Simulation summary

(111) surface of silicon with every outermost atom terminated by a single hydrogen atom, etch step (*Si)GeH2F + HCl(g) → *SiH + GeH2ClF(g) (HCl breaking the last Ge-Si back bond), 1.15 nm² cell by HSE06-D3(BJ)//r2SCAN+rVV10 with a CCSD(T) cluster correction (remark: r2SCAN+rVV10 missed its lab check on barriers) => reaction barrier measured from the adsorbed initial state 1.86 eV, transition state energy ETS referenced to the free reactants 1.56 eV, ΔE‡_rev (adsorbed products → TS) 1.98 eV
gas-phase dissociative ionization e⁻ + TiCp(NMe2) → Ti(NMe2) + Cp⁺ + 2 e⁻ by ωB97M-V//ωB97X-D3(BJ) (remark: not checked against measurements; a ground state's spin is unsure) => thermodynamic threshold (T = 0 K) 12.69 eV